Computed values

Hg4ZnSe5 (space group R3m) was studied in PET-OMat-S (machine-learned potential), where its arithmetic mean of the Voigt and Reuss shear moduli equals 15.78 GPa, its E_VRH equals 42.17 GPa, its stiffness matrix element C11 equals 67.41 GPa, its stiffness matrix element C12 equals 31.11 GPa, its stiffness matrix element C13 equals 28.33 GPa and its stiffness matrix element C33 equals 75.83 GPa.

AlAsGa2InSb3 (space group Cm, No. 8) was studied in GGA-PBE (remark: doubtful), where its arithmetic mean of the Voigt and Reuss shear moduli equals 25.80 GPa, its E_VRH equals 65.07 GPa, its Poisson's ratio (Hill) equals 0.261, its empirical-model Hv equals 3.895 GPa, its longitudinal sound velocity vl (polycrystalline) equals 3.999 km s⁻¹ and its polycrystalline transverse sound velocity equals 2.274 km s⁻¹.